Simulation summary

At the r2SCAN+rVV10 level, (Sc, Mo) co-doped monoclinic Hf$_{0.5}$Zr$_{0.5}$O$_{2}$ (P21/c) with 12.5% Sc and 6.25% Mo on the cation sites (stress-free, one quasi-random Hf13Zr13Sc4Mo2O64 cell) shows a mean Bader charge of Sc of 2.12 e, a mean Bader charge of Hf of 2.72 e, a mean Bader charge of Zr of 2.68 e, a mean Bader charge of Mo of 2.85 e and a mean Bader charge of O of -1.32 e.